Calculated properties

r2SCAN predicts that Co substituting for Ni in rammelsbergite (NiAs2) [Pnnm] (1 in 8) (remark: doubtful: the k-mesh, or the interpolation on it, may be too coarse) has a lattice parameter a of 4.773 Å and a c-axis lattice parameter of 3.518 Å. r2SCAN predicts that a neutral H vacancy (1-fold site) in KCuH3 [I4/mcm] (30-atom cell) has a mean outward relaxation of the nearest neighbours around the defect of 0.352 Å and a largest displacement of a host atom of 0.479 Å.